DFT results

infinite-layer CuO2Sr, +6.75% shear strain between [110] and [001] | SOGGA | near-Fermi-level density of states (DOS, window half-width ≈ 0.2 eV): 0.177 states/eV per atom | ⟨v_F⟩: 6.771 10⁵ m/s | E_strained − E_unstrained: 10.35 meV/atom | shear stress τ: 3.807 GPa
CGe (C2/m, #12) | GGA-PBEsol | near-Fermi-level density of states (DOS, window half-width ≈ 0.2 eV): 0.032 states/eV per atom
Lu2CuAu intermetallic (Fm-3m, #225) | HSE06 | near-Fermi-level density of states (DOS, window half-width ≈ 0.2 eV): 0.435 states/eV per atom | ⟨v_F⟩: 6.221 10⁵ m/s
ScAu4Zn3 (P4/mmm), on the lattice of TiAu4Zn3 | GGA-PBEsol | near-Fermi-level density of states (DOS, window half-width ≈ 0.2 eV): 0.330 states/eV per atom
ruthenium silicide Ru2Si (P-62m, #189) | PBEsol+SOC | near-Fermi-level density of states (DOS, window half-width ≈ 0.2 eV): 0.769 states/eV per atom
TiAl2 intermetallic (P2/m, #10) | LDA | near-Fermi-level density of states (DOS, window half-width ≈ 0.2 eV): 0.579 states/eV per atom
half-Heusler AuBiCa | SCAN | near-Fermi-level density of states (DOS, window half-width ≈ 0.2 eV): 0.105 states/eV per atom
cadmium platinum phosphide CdPt5P (P4/mmm, #123) | LDA+SOC | near-Fermi-level density of states (DOS, window half-width ≈ 0.2 eV): 0.471 states/eV per atom
TiAu2 intermetallic (I4/mmm, #139), -1.2% biaxial strain in the (100) plane | r²SCAN | near-Fermi-level density of states (DOS, window half-width ≈ 0.2 eV): 0.459 states/eV per atom | ⟨v_F⟩: 3.151 10⁵ m/s | spin polarisation in the vicinity of the Fermi level: 42.17 % | largest local magnetic moment (spin contribution): 0.451 μB | E_strained − E_unstrained: 1.310 meV/atom | direction-averaged in-plane stress σ_ip (positive for tension): -0.860 GPa
TiN (titanium mononitride) (R3m, #160) | r²SCAN | near-Fermi-level density of states (DOS, window half-width ≈ 0.2 eV): 0.186 states/eV per atom | ⟨v_F⟩: 2.740 10⁵ m/s | polarization-averaged intraband plasma energy: 1.760 eV | in-plane Drude plasma frequency: 1.856 eV | ω_p ∥ c: 1.549 eV | product of resistivity and electron mean free path, averaged over directions: 42.83 10⁻¹⁶ Ω m² [experimental value: TiN (Fm-3m): plasma energy 7 eV]
Hf2ZrVN4 (Pmm2) | HISS | near-Fermi-level density of states (DOS, window half-width ≈ 0.2 eV): 0.325 states/eV per atom
MnCo3Ga4 intermetallic (P4/mmm, #123), +3% uniaxial strain along [001] | optB86b-vdW | near-Fermi-level density of states (DOS, window half-width ≈ 0.2 eV): 0.431 states/eV per atom | spin polarisation in the vicinity of the Fermi level: -11.26 % | largest local magnetic moment (spin contribution): 2.440 μB | E_strained − E_unstrained: 2.364 meV/atom | uniaxial tensile stress (negative in compression): 2.277 GPa